| Compound | Case | Theory | Remark | Length of the O-O bond [Å] | Highest harmonic LVM wavenumber of the defect in a rigid host [1/cm] | avg. Bader charge per atom of that O [e] |
|---|---|---|---|---|---|---|
| an interstitial O2 molecule in amorphous In-Ga-Zn oxide (In:Ga:Zn = 1:3:2) | charge -1, as a superoxide ion, with O bonded to Zn at 2.05 Å, In at 2.50 Å, and O bonded to Ga at 2.19 Å | r²SCAN | a learned potential made the glass | 1.328 | 1160 | -0.40 |